Calculated properties

We ran DFT (r2SCAN) on Na3Pd4As4 [Pmmm] and found that its enthalpy of formation is -0.5 eV per atom.
We ran hybrid DFT (HSE06) on TlSbO3 [R-3] and found that its enthalpy of formation is -1.3 eV per atom.
Measurements on ICl (P21/c) find a formation enthalpy of -8.4 kcal/mol (298 K). We ran r2SCAN+rVV10 on ICl [P21/c] and found that its enthalpy of formation is -0.3 eV per atom.
We ran r2SCAN+rVV10 on Zr2S [Pnnm] and found that its enthalpy of formation is -1.3 eV per atom.
When the rhenium iridium boride ReIrB4 [Pmm2, no. 25] is calculated with r2SCAN+rVV10, the enthalpy of formation is -0.2 eV per atom.
When NaTlBi2 [Fm-3m] is calculated with r2SCAN+rVV10, the enthalpy of formation is 0.0 eV per atom.
When NaLi2Bi3 [P-3m1] is calculated with DFT (r2SCAN), the enthalpy of formation is -0.4 eV per atom.
When the potassium magnesium cadmium arsenide KMg2Cd2As3 [P-4m2, no. 115] is calculated with DFT-PBEsol, the enthalpy of formation is -0.4 eV per atom.